Simulation summary

a thermal average over PBEsol's bands (fitted to HSE06's, with spin-orbit coupling) gives defect chalcopyrite mercury thiogallate an electron conductivity effective mass (HSE06) of 0.231 m_e. a thermal average over PBEsol's bands (fitted to HSE06's) gives ordered Sr0.2Ca0.8O in C2/m an electron conductivity effective mass (HSE06) of 0.556 m_e. a thermal average over PBEsol's bands (fitted to HSE06's) gives BaO3 in P-421m (carriers: electrons) an electron conductivity effective mass (HSE06) of 0.905 m_e. a thermal average over PBEsol's bands (fitted to HSE06's) predicts that CdSc2S4 in Fd-3m (carriers: electrons) has an electron conductivity effective mass (HSE06) of 0.326 m_e.